Calculated properties

Formula  Space group  Case  Functional  Remark  ¹⁷O A-tensor eigenvalue of smallest magnitude [MHz]  Principal component of A(¹⁷O) with the second-largest magnitude [MHz]  Largest-magnitude principal value of the ¹⁷O hyperfine tensor [MHz]  A_iso^core(¹⁷O) [MHz]
m-hafnia  -  lanthanum dopant on a hafnium site (La_{Hf}), charge +2, spin 3/2, about C1 symmetry, nucleus: O with 2 Hf at 2.05 to 2.22 Å, 1 O at 2.31 Å and 1 La at 2.35 Å, 5.96 Å from the atom with the most spin, mean of 2 alike  HSE06 hybrid DFT  a lower, rearranged state exists  6.79  7.09  -74.6  23.3
alpha-quartz silica  #154  boron–phosphorus defect pair (B_{Si}–P_{Si}), charge -1, spin 1/2, about C1 symmetry, nucleus: O with 1 Si at 1.60 Å and 1 P at 1.75 Å, 1.75 Å from the atom with the most spin  HSE06 hybrid DFT  this charge is never the stable one  -158  -160  -242  20.1